La4RuCd (#216), cell and coordinates from the r²SCAN meta-GGA / r2SCAN + Boltzmann transport with a constant mean free path (remark: this method missed its lab check; the bands' parts of the mean Hall coefficient nearly cancel, so unequal scattering could change even its sign) / ordinary RH (295 K, B → 0): -0.298 ×10⁻¹⁰ m³/C
Lu3Pt4 (#148), cell and coordinates from the r²SCAN meta-GGA / r2SCAN with spin–orbit coupling + Boltzmann transport with a constant relaxation time (remark: the same calculation in r2SCAN missed its lab check on Hall coefficients for a constant mean free path; the mean Hall coefficient's sign depends on the scattering that is assumed) / low-field ordinary Hall constant at 295 K for a field applied along the a direction (positive if hole-like): -1.36 ×10⁻¹⁰ m³/C / ordinary part of the weak-field Hall coefficient at 295 K for H//c (RH < 0 if electron-like): -5.13 ×10⁻¹⁰ m³/C / ordinary ⟨RH⟩ (295 K, B → 0, orientation average): -2.62 ×10⁻¹⁰ m³/C
Mg2TiIr5B2 (#127), cell and coordinates from the r²SCAN meta-GGA / r2SCAN with spin–orbit coupling + Boltzmann transport with a constant relaxation time (remark: the same calculation in r2SCAN missed its lab check on Hall coefficients for a constant mean free path; the mean Hall coefficient's sign depends on the scattering that is assumed; so anisotropic that a polycrystal's value can lie far from the mean) / low-field ordinary Hall constant at 295 K for a field applied along the a direction (positive if hole-like): 4.26 ×10⁻¹⁰ m³/C / ordinary part of the weak-field Hall coefficient at 295 K for H//c (RH < 0 if electron-like): -17.6 ×10⁻¹⁰ m³/C / ordinary ⟨RH⟩ (295 K, B → 0, orientation average): -3.02 ×10⁻¹⁰ m³/C
Rb2LaNb2O7 (#63), r²SCAN geometry, cell setting with c < b < a / r2SCAN with spin–orbit coupling + Boltzmann transport with a constant mean free path (remark: the same calculation in r2SCAN missed its lab check; the mean Hall coefficient's sign depends on the scattering that is assumed; may not be converged; so anisotropic that a polycrystal's value can lie far from the mean; numerically unsure, as it hardly conducts in one direction) / low-field ordinary Hall constant at 295 K for a field applied along the a direction (positive if hole-like): -11.4 ×10⁻¹⁰ m³/C / ordinary low-field Hall coefficient RH for B ∥ b at 295 K (negative for electrons): -27.8 ×10⁻¹⁰ m³/C / ordinary part of the weak-field Hall coefficient at 295 K for H//c (RH < 0 if electron-like): -25.4 ×10⁻¹⁰ m³/C / ordinary ⟨RH⟩ (295 K, B → 0, orientation average): -21.5 ×10⁻¹⁰ m³/C
inverse perovskite Sc3AlC, cell and coordinates from the r²SCAN meta-GGA / PBEsol + Boltzmann transport with a constant relaxation time (remark: the same calculation in r2SCAN missed its lab check on Hall coefficients for a constant mean free path; its Fermi surface is small, so slight doping could change this greatly) / ordinary RH (295 K, B → 0): -243 ×10⁻¹⁰ m³/C
Lu2Ir3Si5 (#72), r2SCAN-optimized geometry with lattice parameters c < a < b / r2SCAN with spin–orbit coupling + Boltzmann transport with a constant relaxation time (remark: the same calculation in r2SCAN missed its lab check on Hall coefficients for a constant mean free path) / low-field ordinary Hall constant at 295 K for a field applied along the a direction (positive if hole-like): 16.5 ×10⁻¹⁰ m³/C / ordinary low-field Hall coefficient RH for B ∥ b at 295 K (negative for electrons): 0.526 ×10⁻¹⁰ m³/C / ordinary part of the weak-field Hall coefficient at 295 K for H//c (RH < 0 if electron-like): 7.45 ×10⁻¹⁰ m³/C / ordinary ⟨RH⟩ (295 K, B → 0, orientation average): 8.15 ×10⁻¹⁰ m³/C
Laves phase CsBi2, cell and coordinates from the r²SCAN meta-GGA / PBEsol + Boltzmann transport with a constant relaxation time (remark: the same calculation in r2SCAN missed its lab check on Hall coefficients for a constant mean free path; without dispersion, so weakly bound layers or chains may lie too far apart) / ordinary RH (295 K, B → 0): -0.078 ×10⁻¹⁰ m³/C
HfNiGe (#62), after r2SCAN structural relaxation, unit cell with b < a < c / r2SCAN with spin–orbit coupling + Boltzmann transport with a constant mean free path (remark: the same calculation in r2SCAN missed its lab check; so anisotropic that a polycrystal's value can lie far from the mean) / low-field ordinary Hall constant at 295 K for a field applied along the a direction (positive if hole-like): -155 ×10⁻¹⁰ m³/C / ordinary low-field Hall coefficient RH for B ∥ b at 295 K (negative for electrons): 3.80 ×10⁻¹⁰ m³/C / ordinary part of the weak-field Hall coefficient at 295 K for H//c (RH < 0 if electron-like): 98.2 ×10⁻¹⁰ m³/C / ordinary ⟨RH⟩ (295 K, B → 0, orientation average): -17.8 ×10⁻¹⁰ m³/C
KRh2P2 (#139), cell and coordinates from the r²SCAN meta-GGA / r2SCAN + Boltzmann transport with a constant relaxation time (remark: this method missed its lab check on Hall coefficients for a constant mean free path; a component's sign depends on the scattering that is assumed; so anisotropic that a polycrystal's value can lie far from the mean) / low-field ordinary Hall constant at 295 K for a field applied along the a direction (positive if hole-like): 1.31 ×10⁻¹⁰ m³/C / ordinary part of the weak-field Hall coefficient at 295 K for H//c (RH < 0 if electron-like): -5.09 ×10⁻¹⁰ m³/C / ordinary ⟨RH⟩ (295 K, B → 0, orientation average): -0.821 ×10⁻¹⁰ m³/C
ζ-CoZn13, r²SCAN geometry, cell setting with c < b < a / HSE06 + Boltzmann transport with a constant relaxation time (remark: the same calculation in r2SCAN missed its lab check on Hall coefficients for a constant mean free path) / ordinary ⟨RH⟩ (295 K, B → 0, orientation average): 2.56 ×10⁻¹⁰ m³/C
Sc3GaC (#221), cell and coordinates from the r²SCAN meta-GGA / r2SCAN + Boltzmann transport with a constant relaxation time (remark: this method missed its lab check on Hall coefficients for a constant mean free path; its Fermi surface is small, so slight doping could change this greatly) / ordinary RH (295 K, B → 0): -221 ×10⁻¹⁰ m³/C
Ca2AgSi3 (#69), structure optimized with r2SCAN, axes chosen so that c > b > a / PBEsol + Boltzmann transport with a constant relaxation time (remark: the same calculation in r2SCAN missed its lab check on Hall coefficients for a constant mean free path; the mean Hall coefficient's sign depends on the scattering that is assumed; so anisotropic that a polycrystal's value can lie far from the mean) / low-field ordinary Hall constant at 295 K for a field applied along the a direction (positive if hole-like): 3.98 ×10⁻¹⁰ m³/C / ordinary low-field Hall coefficient RH for B ∥ b at 295 K (negative for electrons): -13.4 ×10⁻¹⁰ m³/C / ordinary part of the weak-field Hall coefficient at 295 K for H//c (RH < 0 if electron-like): 13.8 ×10⁻¹⁰ m³/C / ordinary ⟨RH⟩ (295 K, B → 0, orientation average): 1.45 ×10⁻¹⁰ m³/C
fluorite-type ScH2 (Fm-3m) / r2SCAN + Boltzmann transport with electron-phonon scattering (remark: this method missed its lab check on Hall coefficients for a constant mean free path) / ordinary RH (295 K, B → 0): 0.122 ×10⁻¹⁰ m³/C / phonon-limited μH(295 K): 0.83 cm²/(V s)
SrSn (Cmcm), r2SCAN structure, axes c < a < b / LAK + Boltzmann transport with a constant mean free path (remark: the same calculation in r2SCAN missed its lab check; the mean Hall coefficient's sign depends on the scattering that is assumed; so anisotropic that a polycrystal's value can lie far from the mean) / low-field ordinary Hall constant at 295 K for a field applied along the a direction (positive if hole-like): -20.0 ×10⁻¹⁰ m³/C / ordinary low-field Hall coefficient RH for B ∥ b at 295 K (negative for electrons): 13.2 ×10⁻¹⁰ m³/C / ordinary part of the weak-field Hall coefficient at 295 K for H//c (RH < 0 if electron-like): -7.87 ×10⁻¹⁰ m³/C / ordinary ⟨RH⟩ (295 K, B → 0, orientation average): -4.91 ×10⁻¹⁰ m³/C
Pd3Be (Cmcm), r2SCAN structure, axes a < c < b / r2SCAN with spin–orbit coupling + Boltzmann transport with a constant mean free path (remark: the same calculation in r2SCAN missed its lab check) / low-field ordinary Hall constant at 295 K for a field applied along the a direction (positive if hole-like): -1.62 ×10⁻¹⁰ m³/C / ordinary low-field Hall coefficient RH for B ∥ b at 295 K (negative for electrons): -2.04 ×10⁻¹⁰ m³/C / ordinary part of the weak-field Hall coefficient at 295 K for H//c (RH < 0 if electron-like): -1.39 ×10⁻¹⁰ m³/C / ordinary ⟨RH⟩ (295 K, B → 0, orientation average): -1.68 ×10⁻¹⁰ m³/C
YRh4B4 (P42/nmc), r2SCAN structure / PBEsol + Boltzmann transport with a constant mean free path (remark: the same calculation in r2SCAN missed its lab check) / low-field ordinary Hall constant at 295 K for a field applied along the a direction (positive if hole-like): -0.544 ×10⁻¹⁰ m³/C / ordinary part of the weak-field Hall coefficient at 295 K for H//c (RH < 0 if electron-like): -2.91 ×10⁻¹⁰ m³/C / ordinary ⟨RH⟩ (295 K, B → 0, orientation average): -1.33 ×10⁻¹⁰ m³/C
Nb5Ga13 (#65), r2SCAN-optimized geometry with lattice parameters c < a < b / r2SCAN + Boltzmann transport with a constant mean free path (remark: this method missed its lab check; so anisotropic that a polycrystal's value can lie far from the mean) / low-field ordinary Hall constant at 295 K for a field applied along the a direction (positive if hole-like): 6.95 ×10⁻¹⁰ m³/C / ordinary low-field Hall coefficient RH for B ∥ b at 295 K (negative for electrons): 8.85 ×10⁻¹⁰ m³/C / ordinary part of the weak-field Hall coefficient at 295 K for H//c (RH < 0 if electron-like): 8.04 ×10⁻¹⁰ m³/C / ordinary ⟨RH⟩ (295 K, B → 0, orientation average): 7.95 ×10⁻¹⁰ m³/C
L12 YPt3, cell and coordinates from the r²SCAN meta-GGA / r2SCAN + Boltzmann transport with a constant mean free path (remark: this method missed its lab check) / ordinary RH (295 K, B → 0): 3.05 ×10⁻¹⁰ m³/C
Y3Ge4 (#63), structure optimized with r2SCAN, axes chosen so that c > b > a / LAK + Boltzmann transport with a constant mean free path (remark: the same calculation in r2SCAN missed its lab check) / low-field ordinary Hall constant at 295 K for a field applied along the a direction (positive if hole-like): 2.18 ×10⁻¹⁰ m³/C / ordinary low-field Hall coefficient RH for B ∥ b at 295 K (negative for electrons): 11.4 ×10⁻¹⁰ m³/C / ordinary part of the weak-field Hall coefficient at 295 K for H//c (RH < 0 if electron-like): 6.78 ×10⁻¹⁰ m³/C / ordinary ⟨RH⟩ (295 K, B → 0, orientation average): 6.80 ×10⁻¹⁰ m³/C
cubic SrSi2, cell and coordinates from the r²SCAN meta-GGA / r2SCAN with spin–orbit coupling + Boltzmann transport with a constant relaxation time (remark: the same calculation in r2SCAN missed its lab check on Hall coefficients for a constant mean free path; its Fermi surface is small, so slight doping could change this greatly; it has a gap, or nearly one, in some functional, so may be no metal) / ordinary RH (295 K, B → 0): 543 ×10⁻¹⁰ m³/C
Y2Ru3Ge5 (#72), r2SCAN-optimized geometry with lattice parameters c < a < b / r2SCAN + Boltzmann transport with a constant relaxation time (remark: this method missed its lab check on Hall coefficients for a constant mean free path; the mean Hall coefficient's sign depends on the scattering that is assumed; so anisotropic that a polycrystal's value can lie far from the mean) / low-field ordinary Hall constant at 295 K for a field applied along the a direction (positive if hole-like): -1.29 ×10⁻¹⁰ m³/C / ordinary low-field Hall coefficient RH for B ∥ b at 295 K (negative for electrons): 12.6 ×10⁻¹⁰ m³/C / ordinary part of the weak-field Hall coefficient at 295 K for H//c (RH < 0 if electron-like): 11.5 ×10⁻¹⁰ m³/C / ordinary ⟨RH⟩ (295 K, B → 0, orientation average): 7.61 ×10⁻¹⁰ m³/C
NbPSe (#71), structure optimized with r2SCAN, axes chosen so that c > b > a / r2SCAN with spin–orbit coupling + Boltzmann transport with a constant mean free path (remark: the same calculation in r2SCAN missed its lab check; a component's sign depends on the scattering that is assumed; so anisotropic that a polycrystal's value can lie far from the mean) / low-field ordinary Hall constant at 295 K for a field applied along the a direction (positive if hole-like): -0.902 ×10⁻¹⁰ m³/C / ordinary low-field Hall coefficient RH for B ∥ b at 295 K (negative for electrons): -7.44 ×10⁻¹⁰ m³/C / ordinary part of the weak-field Hall coefficient at 295 K for H//c (RH < 0 if electron-like): -4.32 ×10⁻¹⁰ m³/C / ordinary ⟨RH⟩ (295 K, B → 0, orientation average): -4.22 ×10⁻¹⁰ m³/C
CrB-type ZrNi, r2SCAN-optimized geometry with lattice parameters a < c < b / PBEsol + Boltzmann transport with a constant relaxation time (remark: the same calculation in r2SCAN missed its lab check on Hall coefficients for a constant mean free path; the lattice has imaginary phonons at 295 K in one or more functionals; a component's sign depends on the scattering that is assumed) / low-field ordinary Hall constant at 295 K for a field applied along the a direction (positive if hole-like): -1.93 ×10⁻¹⁰ m³/C / ordinary low-field Hall coefficient RH for B ∥ b at 295 K (negative for electrons): -0.048 ×10⁻¹⁰ m³/C / ordinary part of the weak-field Hall coefficient at 295 K for H//c (RH < 0 if electron-like): -1.91 ×10⁻¹⁰ m³/C / ordinary ⟨RH⟩ (295 K, B → 0, orientation average): -1.30 ×10⁻¹⁰ m³/C
BaPt (P63/mmc), r2SCAN structure / r2SCAN + Boltzmann transport with a constant relaxation time (remark: this method missed its lab check on Hall coefficients for a constant mean free path; a component's sign depends on the scattering that is assumed) / low-field ordinary Hall constant at 295 K for a field applied along the a direction (positive if hole-like): 24.4 ×10⁻¹⁰ m³/C / ordinary part of the weak-field Hall coefficient at 295 K for H//c (RH < 0 if electron-like): 5.96 ×10⁻¹⁰ m³/C / ordinary ⟨RH⟩ (295 K, B → 0, orientation average): 18.2 ×10⁻¹⁰ m³/C